DFT results

According to HLE17, substitutional Gd on the Lu site in scheelite-type lutetium orthovanadate (1 in 4) has a net μ$_{spin}$ per cell of 7 Bohr magnetons and a largest single-site spin moment (m$_{max}$) of 6.664 Bohr magnetons. At the HSE06 level, the tetragonal AlHfNbO$_{6}$(100) surface (P4$_{2}$nm, no. 102) (4.7 Å film) shows a mean nearest-neighbour distance of 1.837 Å, a distance between the top and bottom atomic planes of the slab of 4.488 Å and a min. internuclear distance of 1.773 Å. At the PBEsol level, triclinic Pt$_{3}$Cu$_{4}$Sn (P-1, no. 2) shows a volume of 14 Å^3/atom. At the rev-vdW-DF2 level, trigonal Sr$_{3}$Pd$_{4}$Bi$_{2}$Sb$_{2}$ (P-3m1, no. 164) shows a density of states N(E) averaged over approximately E$_{F}$ ± 0.4 eV of 0.350 states/eV per atom. At the PBEsol level, the tetragonal BaMgBiF(100) surface (P4/nmm, no. 129) (11.6 Å film) shows a valence band maximum below the vacuum level of 3.3 eV. At the r²SCAN level, substitutional Sn on the vanadium site in orthorhombic TaVO$_{5}$ (Pnma, no. 62) (1 in 4) (remark: doubtful: the moment doesn't fit the electron count, so bands are partly filled on this k-mesh) shows a net μ$_{spin}$ per cell of 0.500 Bohr magnetons and a largest single-site spin moment (m$_{max}$) of 0.177 Bohr magnetons. At the r²SCAN level, a neutral Ga antisite on the Al site (4-fold site) in tetragonal Sr$_{2}$Au$_{4}$GaAl$_{3}$ (P-4m2, no. 115) (30-atom cell) shows an average nearest-neighbor outward relaxation at the defect site of 0.032 Å and a maximum host-atom displacement Δr$_{max}$ of 0.137 Å. At the LDA level, a neutral O monovacancy in orthorhombic Zr$_{3}$GaO (Cmcm, no. 63) (30-atom cell, from the pure elements) (remark: doubtful: it includes the strain energy of another functional's geometry) shows a formation energy of 6.5 eV. According to r2SCAN+D3(BJ)-ATM, substitutional Se on the O site (site 7 of 8) in triclinic SrZrP$_{2}$O$_{8}$ (P-1, no. 2) (1 in 32) has a calculated widest gap in the density of states around E$_{F}$ of 3.585 eV and a calculated energy separation between the highest filled and lowest empty states of 3.585 eV. According to WC, the (110) surface of Y2CoAl (P4/mmm) (4.8 Å film) (remark: doubtful: it includes the strain energy of another functional's geometry) has a specific surface energy of 1.4 J/m2. According to PBEsol, tetragonal ScHf$_{2}$Pt$_{9}$ (P4/mmm, no. 123) (remark: doubtful) has a density of states N(E) averaged over approximately E$_{F}$ ± 0.4 eV of 0.370 states/eV per atom. At the PBEsol level, a neutral Cu vacancy in Pd5Cu2Sb (C2/m) (32-atom cell) shows a density of states N(E) averaged over approximately E$_{F}$ ± 0.4 eV of 0.438 states/eV per atom. According to MACE-MPA-0 (machine-learned potential), rhombohedral Cs2RbK2LiBi2 (R3m) has a ΔE$_{f}$ of -0.4 eV atom⁻¹. At the HISS+SOC level, WTiO4 (P21) shows a calculated band gap of 0.5 eV. According to PET-OMat-S (machine-learned potential), Ti2TaSi6 (C222) has a bulk modulus B of 151 GPa. According to mBJ, monoclinic lead(II,IV) oxide (Pb$_{3}$O$_{4}$) (P2$_{1}$/c, no. 14) (remark: doubtful) has a directionally averaged hole effective mass (harmonic mean) of 1.825 m₀. According to PBEsol, substitutional Cu on the Ag site in monoclinic AgP$_{3}$O$_{8}$ (C2/m, no. 12) (1 in 4) has a substitution energy E$_{sub}$ of 0.1 eV. At the N12 level, Sb substituting for Si (4-fold site) in ScPt2Si2 (P4/nmm) (1 in 16) shows a density of states N(E) averaged over approximately E$_{F}$ ± 0.4 eV of 0.455 states/eV per atom. Experimentally, undoped SiO2 (hexagonal, P3121) has a band gap of 8.9 eV (direct). According to PBEsol, substitutional Se on the Si site in low cristobalite (silicon dioxide) (1 in 8) has a calculated widest gap in the density of states around E$_{F}$ of 3.736 eV and a calculated energy separation between the highest filled and lowest empty states of 3.736 eV. At the optB88-vdW level, the monoclinic Y$_{2}$Rh$_{2}$Zn(100) surface (C2/c, no. 15) (9.5 Å film) shows a work function of 3.5 eV. At the HSE06 level, AuCu3-type PuAl$_{3}$ (remark: not the ground state) shows a density of states N(E) averaged over approximately E$_{F}$ ± 0.4 eV of 0.805 states/eV per atom, a spin polarization ratio near the Fermi energy of 61.10 % and a largest single-site spin moment (m$_{max}$) of 4.807 Bohr magnetons. According to PBEsol, a neutral Y monovacancy (site 1 of 2) in tetragonal Y$_{2}$VAsO$_{8}$ (I-4m2, no. 119) (36-atom cell, from the pure elements) has a formation energy of 16.0 eV. According to r²SCAN, orthorhombic SrPd$_{2}$SnAs (Cmme, no. 67) has a density of states N(E) averaged over approximately E$_{F}$ ± 0.4 eV of 0.467 states/eV per atom. According to LDA, the (010) surface of Ba2PdPH (P21/m) (4.4 Å film) has an E$_{vac}$ − E$_{CBM}$ of 1.7 eV.